Computed values

HSE06 predicts that Bi_Nb in niobium tetratelluride (No. 15) (1 in 6) (remark: doubtful: it includes the strain energy of another functional's geometry) has an energy of substitution of 2.7 eV.

PBEsol gives the (100) surface of TaNbSe8 (P422) (5.9 Å film) a calculated VBM–CBM gap of 0.0 eV.

HSE06 predicts that a neutral Fe vacancy (next to 2 Co, 2 Fe, 6 Ni and 2 Pt) in Fe3CoPtNi3 (Fmmm) (32-atom cell) has a N(E) within ~0.4 eV of EF of 0.244 states/eV per atom, a spin polarization around the Fermi energy of -25.58 %, a total spin moment per cell of 53.45 Bohr magnetons and a max. atomic spin moment ms of 3.413 Bohr magnetons.

r²SCAN predicts that In2AsSb (I-42d) has an elastic stiffness constant C44 of 33.45 GPa, a Poisson's ratio (Voigt–Reuss–Hill average) of 0.283, an empirically estimated Vickers hardness of 3.811 GPa, a polycrystalline longitudinal sound velocity of 3.866 km/s, a transverse wave speed cT in a polycrystalline solid of 2.127 km/s and a Debye temperature from elastic constants of 222.9 K.

HISS gives a (110)-oriented surface of LaPdIn4 (No. 63) (4.4 Å film) a work function Φ of 3.9 eV.

HSE06 gives the (100) surface of HfCoGe (Pnma) (6.4 Å film) a work function Φ of 4.6 eV.

PET-MAD-S 1.6 (machine-learned potential) predicts that NaLi2WO3F3 (R3) has a V/N of 11 Å3/atom.

r2SCAN+D3(BJ)-ATM+SOC gives the (100) surface of MgZr2Sn (I4/mmm) (4.3 Å film) a N(E) within ~0.2 eV of EF of 1.570 states/eV per atom.